First-principles data

trigonal Cd2Hg4S3Te3 (space group P3m1) by GGA-PBEsol -> formation enthalpy -0.3 eV/atom
trigonal ordered Ta0.75Nb0.25S2 (space group P-3m1), two-dimensional (2D) nanosheet, thickness 1 layer by rVV10 -> formation enthalpy -1.0 eV/atom
monoclinic In2Ga2PSbAs2 (space group C2) by GGA-PBE -> formation enthalpy -0.2 eV/atom
rhombohedral diboron trioxide (space group R-3c) by r2SCAN+rVV10 -> formation enthalpy -2.6 eV/atom; vs observed: B2O3 (phase not stated): formation enthalpy -1263 kJ/mol (298 K, crystalline)
ilmenite-type magnesium metagermanate by r2SCAN+rVV10 (remark: doubtful: it includes the strain energy of another functional's geometry) -> formation enthalpy -2.5 eV/atom; vs observed: MgGeO3 (phase not stated): formation enthalpy -1208.3 kJ/mol (298 K)
Al8P4SbAs3 (space group R3m) by GGA-PBEsol -> formation enthalpy -0.4 eV/atom
monoclinic SnGe3Si8 (space group C2) by r²SCAN -> formation enthalpy 0.1 eV/atom
orthorhombic PtCuSn2 (space group Pnnm) by MACE-MPA-0 (machine-learned potential) -> formation enthalpy -0.3 eV/atom
rhombohedral Au9Cd3Sn2Pb (space group R3) by MACE-MPA-0 (machine-learned potential) -> formation enthalpy -0.1 eV/atom
monoclinic ZrSnS4 (space group P2/m), two-dimensional (2D) nanosheet, thickness 1 layer by LDA (remark: doubtful: it includes the strain energy of another functional's geometry) -> formation enthalpy -1.0 eV/atom
orthorhombic TaVNbWO8 (space group Imm2) by GGA-PBE (remark: doubtful: it includes the strain energy of another functional's geometry) -> formation enthalpy -2.4 eV/atom
monoclinic Au4Pb2As2PSb (space group Cm) by GGA-PBEsol -> formation enthalpy 0.1 eV/atom
InGa5As3Sb3 (space group Cm) by WC -> formation enthalpy -0.2 eV/atom
pyrite-type platinum dibismuthide by optB88-vdW (remark: doubtful: it includes the strain energy of another functional's geometry) -> formation enthalpy -0.2 eV/atom
monoclinic BaHfGe2Cl (space group Cc) by GGA-PBEsol -> formation enthalpy -0.8 eV/atom
monoclinic Y4HfZrSi2O14 (space group Cm) by GGA-PBE (remark: doubtful: it includes the strain energy of another functional's geometry) -> formation enthalpy -3.3 eV/atom
akimotoite (magnesium metasilicate) (space group R-3) by r²SCAN -> formation enthalpy -3.0 eV/atom; vs observed: formation enthalpy -1490 kJ/mol (ilmenite, 298 K)
rhombohedral TiVC2 (space group R-3m) by GGA-PBE -> formation enthalpy -0.7 eV/atom
monoclinic Pb2SnO3 (space group P2_1/m), two-dimensional (2D) nanosheet, thickness 1 layer by rev-vdW-DF2 -> formation enthalpy -1.2 eV/atom
cubic Si4Ge3C (space group P-43m) by GGA-PBEsol -> formation enthalpy 0.2 eV/atom
rhombohedral PtAg3Cu4 (space group R3m) by GGA-PBEsol -> formation enthalpy 0.0 eV/atom
vacancy-ordered double perovskite rubidium hexabromostannate(IV) (space group Fm-3m) by MACE-MPA-0 (machine-learned potential) -> formation enthalpy -1.4 eV/atom
trigonal Ti3Nb3Al2C4 (space group P-3m1) by r²SCAN (remark: doubtful: it includes the strain energy of another functional's geometry) -> formation enthalpy -0.8 eV/atom
hexagonal germanium(IV) oxide (space group P6_3/mmc) by LDA -> formation enthalpy -1.5 eV/atom; vs observed: GeO2 (amorphous): formation enthalpy -128.4 kcal/mol (298 K)